W3MoSe6Te2 (Pmm2), +4.5% shear strain between [010] and [001] by rev-vdW-DF2 (remark: doubtful) -> hole mass (harmonic mean over directions) 0.629 m_e